Computed values

diamond-cubic Ge, complex formed by N on a lattice site and P on a lattice site | DFT (r2SCAN) | binding energy ((N_Ge–P_Ge)⁰ from N_Ge⁻ + P_Ge⁺, energy cost of separating the pair): 1.08 eV
TiBa2Si2O8 (space group P4bm), substitutional N on the O site, 2b site (0.5, 0, 0.37) | r²SCAN with HSE06 band edges | ZPL of the conduction-band-to-defect transition (initial charge state 0): 3.70 eV | lattice reorganization energy λ (e⁻ capture, initial q = 0): 1.07 eV | mean energy of the phonons coupled to electron capture by a center of charge 0: 85 meV | lower limit of the Huang-Rhys parameter for electron capture at q = 0: 12.6 | classical CC-diagram barrier to nonradiative electron trapping by a defect of charge 0: 1.62 eV | luminescence peak if a centre of charge 0 captures an electron radiatively: 2.63 eV
HfZrO4 (space group I41md), (211) surface, ending in O over Hf, O, O and Hf, from the bulk band edges | DFT (r2SCAN) | electron affinity: 2.7 eV
InCa4O5 (space group I4/m), (110) slab, terminated by a half-occupied layer of InO over CaO | DFT (r2SCAN) | outward relaxation of surface In atoms relative to the slab center: 0.43 Å | outward relaxation of surface O atoms relative to the slab center: -0.48 Å
AlCuTeSe (space group Cc), (11-1) slab, terminated by Se over Al and, on the other side, terminated by Cu over Se and Cu | DFT (r2SCAN) | mean surface energy γ: 0.45 J/m² | mean direction-averaged surface stress (tensile positive): -0.3 N/m
SmRh3C (space group Pm-3m), (111) surface, ending in half a plane of C over SmRh3 | DFT (r2SCAN) | outward relaxation of surface C atoms relative to the slab center: -0.38 Å
T2-Al2MgC2, Al vacancy defect | r²SCAN with HSE06 band edges | number of unpaired electrons in the -2 charge state: 1 | number of unpaired electrons in the -3 charge state: 0.00
ScI3O9 (space group R-3) | hybrid DFT (HSE06) | calculated energy band gap of an isolated layer: 5.73 eV
Nb2MnSe4 (space group C2/m), (100) slab, terminated by a half-occupied layer of Mn over Se | DFT (r2SCAN) | site-projected magnetic moment of the outermost Mn atoms: 4.08 Bohr magnetons
GeAsS (space group Pnna), Cl on S's site | r²SCAN+rVV10 with HSE06 band edges (remark: further charges may be stable) | zero-phonon line (ZPL) for hole capture at q = -1: 1.62 eV | Franck–Condon relaxation energy on hole trapping by the -1 charge state: 0.36 eV | average phonon energy ⟨ħω⟩ for hole trapping at a defect of charge -1: 21 meV | lower-bound Huang-Rhys factor for capture of a hole by the defect with charge -1: 17.4 | ΔE_b (classical, nonradiative hole capture, q = -1): 1.11 eV | vertical emission energy for radiative hole capture by the -1 state: 1.26 eV
ZnMgSeS (space group R3m), substitutional N on the S site | DD-RSH-CAM (remark: further charges may be stable) | transition level ε(+/0) measured from the VBM: 0.32 eV | transition level ε(+/0) measured down from the CBM: 3.54 eV | transition level ε(0/-) measured from the VBM: 0.76 eV | transition level ε(0/-) measured down from the CBM: 3.10 eV
Mg3BN3 (space group P4/mmm), substitutional Al on the Mg site, site 1a: 0 0 0 | r²SCAN with HSE06 band edges | transition level ε(+/0) measured from the VBM: 1.24 eV | transition level ε(+/0) measured down from the CBM: 0.02 eV
HfScCuS4 (space group Imma), substitutional Mg on the Cu site, Δμ at the growth limit of lowest defect ΔH_f | r²SCAN with HSE06 band edges (remark: further charges may be stable) | charge-state +1 formation energy (E_F at the VB maximum): -0.81 eV | charge-state 0 formation energy (E_F at the VB maximum): 0.09 eV
TiBa2OF6 (space group Cc), Ba vacancy defect, site 4a: 0 0.12 0 | DD-RSH-CAM | transition level ε(2+/+) measured from the VBM: 2.14 eV | transition level ε(2+/+) measured down from the CBM: 6.61 eV | transition level ε(+/0) measured from the VBM: 3.59 eV | transition level ε(+/0) measured down from the CBM: 5.16 eV | transition level ε(0/-) measured from the VBM: 3.73 eV | transition level ε(0/-) measured down from the CBM: 5.02 eV
Bi3AsTe3 (space group P21/m) | r²SCAN+rVV10 | calculated E_g: 0.3 eV
FeSr2BaO5 (space group Immm) | DFT (r2SCAN) | E_hull: 45 meV per atom | cohesive energy: 5.27 eV per atom | density: 5.58 g/cm^3
In3GaSb4 (space group P-43m), (210) surface, ending in Sb over 2 In, from the bulk band edges | r²SCAN+rVV10 | electron affinity: 4.2 eV
Pr5GeSi2 (space group I4/mcm), (110) surface, ending in 2 Pr over Pr2Ge2 and, on the other side, ending in Si over Pr4Si2 | DFT (r2SCAN) | mean surface energy γ: 1.13 J/m² | mean direction-averaged surface stress (tensile positive): 0.8 N/m
zinc-blende InP (space group F-43m), interstitial Ag, in the growth that favours it most | r²SCAN+rVV10 with HSE06 band edges | E_form (E_F at midgap): 1.31 eV
KAuS5 (space group Ibam), S vacancy, site 16k at 0.21 0.18 0.11, in the growth that favours it most | r²SCAN with HSE06 band edges (remark: further charges may be stable; From another starting structure this defect rearranged the whole cell, so a lower form exists, its energies are upper limits, and its levels may be wrong) | E_form (E_F at midgap): 0.46 eV
LiH (space group Fm-3m), interstitial H | hybrid DFT (HSE06) | transition level ε(+/-) measured from the VBM: 2.77 eV | transition level ε(+/-) measured down from the CBM: 1.20 eV
Ga4CdAs4Se (space group R3m), Cd vacancy defect, Δμ at the growth limit of lowest defect ΔH_f | r²SCAN with HSE06 band edges (remark: further charges may be stable) | E_form (E_F at midgap): 0.89 eV
Ni0.938Cu0.062O (space group Fm-3m), statistically disordered mixed crystal | r²SCAN+U | mixing energy: 5.6 meV per atom | Ω (regular solution model): 0.192 eV per shared site | density: 6.79 g/cm^3 | excess volume relative to Vegard's law: 0.1 %
SnBeAsP (space group I212121), substitutional Cr on the Sn site | r²SCAN with HSE06 band edges (remark: further charges may be stable) | free-to-bound emission linewidth at room temperature (electron capture in charge state 0): 0.27 eV
ZnSO4 (space group Pnma), Cu interstitial defect | r²SCAN with HSE06 band edges (remark: further charges may be stable; By its imaginary polar vibration the perfect crystal would distort at 0 K, and these numbers are for the undistorted form) | ZPL of the conduction-band-to-defect transition (initial charge state +2): 3.83 eV | lattice reorganization energy λ (e⁻ capture, initial q = +2): 1.49 eV | mean energy of the phonons coupled to electron capture by a center of charge +2: 70 meV | classical CC-diagram barrier to nonradiative electron trapping by a defect of charge +2: 0.92 eV | luminescence peak if a centre of charge +2 captures an electron radiatively: 2.34 eV | free-to-bound emission linewidth at room temperature (electron capture in charge state +2): 0.81 eV
AuY (space group Cmcm), (110) slab, terminated by Au over Y | DFT (r2SCAN) | mean of the two principal surface stresses (tension positive): 1.1 N/m
Sc4O (space group Cmce), (110) slab, terminated by a half-occupied layer of O over 2 Sc | DFT (r2SCAN) | outward relaxation of surface O atoms relative to the slab center: -1.28 Å
ordered Cd0.75Zn0.25Te (space group I-42m), substitutional F on the Te site | r²SCAN+rVV10 with HSE06 band edges | transition level ε(+/-) measured from the VBM: 1.03 eV | transition level ε(+/-) measured down from the CBM: 0.68 eV
BeCdS2 (space group Pmc21), (110) slab, terminated by CdBeS over S | DFT (r2SCAN) | outward relaxation of surface Be atoms relative to the slab center: -0.56 Å | outward relaxation of surface Cd atoms relative to the slab center: -0.34 Å | outward relaxation of surface S atoms relative to the slab center: -0.04 Å
m-ZrO2, complex formed by substitutional Ga on the Zr site and substitutional Hf on the Zr site | PBE0 | binding energy ((Ga_Zr–Hf_Zr)⁰ from Ga_Zr⁰ + Hf_Zr⁰, energy cost of separating the pair): 0.01 eV | binding energy ((Ga_Zr–Hf_Zr)⁻ from Ga_Zr⁻ + Hf_Zr⁰, energy cost of separating the pair): 0.01 eV
AlPS4 (space group P-42c), As on S's site | r²SCAN+rVV10 with HSE06 band edges | transition level ε(+/0) measured from the VBM: 0.92 eV | transition level ε(+/0) measured down from the CBM: 2.80 eV | transition level ε(0/-) measured from the VBM: 2.13 eV | transition level ε(0/-) measured down from the CBM: 1.59 eV
Te3SeO8 (space group P-1), Te vacancy defect, 2i site at (0.0, 0.26, 0.43), under the growth conditions most favorable for the defect | r²SCAN+rVV10 with HSE06 band edges (remark: From another starting structure this defect rearranged the whole cell, so a lower form exists, its energies are upper limits, and its levels may be wrong) | charge-state +2 formation energy (E_F at the VB maximum): 2.93 eV | charge-state 0 formation energy (E_F at the VB maximum): 4.93 eV | charge-state -2 formation energy (E_F at the VB maximum): 7.07 eV | charge-state -4 formation energy (E_F at the VB maximum): 9.87 eV